Computed values

Task: estimate the r²SCAN+rVV10 with HSE06 band edges result for a film of fcc Al(111) on cubic K$_2$SnCl$_6$(110), coincidence cell 3 (remark: this method failed a lab check: a barrier's change between two metals on one substrate).
Answer: Schottky barrier to the conduction band 0.0875 eV and Schottky barrier to the valence band 3.61 eV

Q: What does HSE06 + SOC give for Al0.6875Ga0.3125N/AlN on Al0.5Ga0.5N(10−10) (remark: this method failed a lab check: barrier for holes)?
A: The VBO (Al$_{0.6875}$Ga$_{0.3125}$N relative to AlN) is 0.366 eV.

Q: What does HSE06 + SOC give for the Al$_{0.1875}$Ga$_{0.8125}$N/In$_{0.0625}$Ga$_{0.9375}$N heterojunction grown on Al$_{0.1875}$Ga$_{0.8125}$N(0001)?
A: The CBO (In$_{0.0625}$Ga$_{0.9375}$N relative to Al$_{0.1875}$Ga$_{0.8125}$N) is -0.392 eV, the theoretical energy gap of Al$_{0.1875}$Ga$_{0.8125}$N is 3.60 eV and the theoretical energy gap of In$_{0.0625}$Ga$_{0.9375}$N is 2.98 eV.

Q: What does DFT (r2SCAN) give for AuGa2 on InP(110)?
A: The areal energy density of the interface is 0.644 J/m².

Q: What does DFT (r2SCAN) give for TiTaVCr$_3$ (R3m, No. 160)?
A: The modulus of rigidity is 90 GPa and the Young's modulus E is 237 GPa.

Task: estimate the HSE06 + SOC result for the In$_{0.625}$Ga$_{0.375}$As$_{0.5625}$P$_{0.4375}$/In$_{0.5}$Al$_{0.5}$As$_{0.375}$P$_{0.625}$ heterojunction grown on In$_{0.5}$Al$_{0.5}$As$_{0.375}$P$_{0.625}$(001).
Answer: VBO (In$_{0.625}$Ga$_{0.375}$As$_{0.5625}$P$_{0.4375}$ relative to In$_{0.5}$Al$_{0.5}$As$_{0.375}$P$_{0.625}$) 0.420 eV and theoretical energy gap of In$_{0.625}$Ga$_{0.375}$As$_{0.5625}$P$_{0.4375}$ 1.04 eV

Task: estimate the DFT (r2SCAN) result for ErReB$_4$ (Pbam, No. 55).
Answer: E$_f$ -0.67 eV/atom

Q: What does r²SCAN+rVV10 give for cubic Pd$_{13}$Te$_3$(100) deposited on rock-salt MgO(100) (remark: this method failed a lab check: work of separation)?
A: The work per unit area to separate the interface into two free surfaces is 0.867 J/m².